We ran MACE-MPA-0+D3(BJ) (machine-learned potential) on a neutral S-on-Se antisite in SnPtS2Se2 in P2/m (24-atom cell, from the pure elements) and found that its energy of formation is -0.12 eV. We ran DFT-PBE on the point defect V_O⁰ in Al₃GaO₆ in R-3 (40-site supercell, all Δμ = 0 relative to the elemental phases) and found that its energy of formation is 5.56 eV. When a neutral Se vacancy (site 1 of 4) in NbMoSe4 in P-3m1 (36-atom cell, from the pure elements) is calculated with PBE+D3(BJ), the energy of formation is 2.74 eV. We ran WC on the point defect V_Ba⁰ in BaAgBi in P6₃/mmc (24-site supercell, all Δμ = 0 relative to the elemental phases) (remark: doubtful: it includes the strain energy of another functional's geometry) and found that its energy of formation is 4.48 eV. We ran DFT-r2SCAN on the point defect Ge_Si⁰ (site 4 of 8) in Ge₃Si₄ in P1 (in the silicon-rich limit, using a cell of 28 atoms) and found that its energy of formation is -0.01 eV. When the point defect V_As⁰ (site 2 of 3) in GaAl₃PAs₃ in R3m (32-site supercell, all Δμ = 0 relative to the elemental phases) is calculated with DFT-PBE (remark: doubtful), the energy of formation is 3.81 eV. We ran SCAN on the point defect Nᵢ⁰ in HfTaN₂ in P-6m2 (36-site supercell, all Δμ = 0 relative to the elemental phases) (remark: doubtful: it includes the strain energy of another functional's geometry) and found that its energy of formation is 3.07 eV. When the point defect V_O⁰ (next to 1 Ta and 1 Ti) in Ba₂TiTaO₆ in P4/mmm (30-site supercell, all Δμ = 0 relative to the elemental phases) is calculated with DFT-PBEsol, the energy of formation is 6.49 eV.